formula & case & functional & remark & ¹⁷O NQCC magnitude abs(C_Q), averaged over the 6 sites where it is bonded to 3 In [MHz] & 3-site mean of the magnitude of C_Q = eQV_zz/h for O-17 bound to 1 In and 1 Zn [MHz] & 9-site mean of the magnitude of C_Q = eQV_zz/h for O-17 bound to 1 In and 2 Zn [MHz] \\
\hline
amorphous In-Zn oxide (In:Zn = 2:1) & hydroxyl's O at interstitial H (charge -1; with two electrons trapped on metals) & HSE06 on r²SCAN geometries & such values missed their lab check; a learned potential made the glass; most sites may ionize in a larger cell; some sites aren't minima in HSE06; most sites include a lasting rearrangement of the glass; most sites are probably less stable than at charge +1 & 4.99 & 4.75 & 5.79 \\